An O atom (bonded to 2 In and 1 Ga; 2.79 Å from the defect) at an O vacancy (charge 0; the missing O was bonded to 1 In and 3 Zn; nearest metals Zn at 1.5 Å, Zn at 1.6 Å, In at 2.0 Å, Zn at 3.1 Å and Ga at 3.6 Å) in amorphous In-Ga-Zn oxide (In:Ga:Zn = 2:1:2) was studied in HSE06 on r²SCAN geometries (remark: such values missed their lab check; a learned potential made the glass), where its quadrupole coupling C_Q of ¹⁷O equals 5.76 MHz.